First-principles data

Nb5Co4Ge (Imma) | r2SCAN | maximum atomic magnetic moment μ_max: 1.69 μ_B | volume magnetization μ0M: 0.23 T | Fermi-level spin polarization magnitude: 2 % | energy of the lowest non-ferromagnetic order relative to the ferromagnetic state: -7 meV per magnetic atom